First-principles data

Crystal & Space group & Method & Plasma frequency [eV] & √⟨v_F²⟩ [×10⁵ m/s] & ρλ [×10⁻¹⁶ Ω m²] & Minimum plasma energy ħω_p [eV] & Largest principal plasma frequency [eV] & Product of bulk resistivity and mean free path (ρ0λ) along the optimal axis [×10⁻¹⁶ Ω m²] \\
\hline
tetragonal Se3 Y4 Zn1 & I4/mmm & r2SCAN & 2.41 & 3.86 & 36.2 & 2.30 & 2.62 & 27.8 \\
MgZn2-type ErTc2 & - & r2SCAN & 4.06 & 3.05 & 11.0 & 3.87 & 4.15 & 10.8 \\
CrZnAl2 & P4/mmm & r2SCAN & 5.98 & 7.72 & 11.0 & 5.79 & 6.34 & 10.2 \\
VCrAlC & P63mc & r2SCAN & 2.07 & 1.91 & 24.0 & 1.58 & 2.27 & 21.0 \\
tetragonal Pt1 Sb5 Ti10 & I422 & r2SCAN & 1.85 & 1.97 & 30.9 & 1.29 & 2.63 & 16.5 \\
Yb2Ru3RhSi4 & P-4m2 & r2SCAN & 3.39 & 2.35 & 14.7 & 3.28 & 3.59 & 14.5 \\
tetragonal Ga1 Nb1 Ru2 & P4/mmm & r2SCAN & 3.90 & 4.74 & 17.7 & 2.23 & 4.51 & 13.7 \\
Ti4NiAl11 & P4mm & r2SCAN & 2.52 & 3.46 & 28.6 & 1.00 & 3.00 & 20.3 \\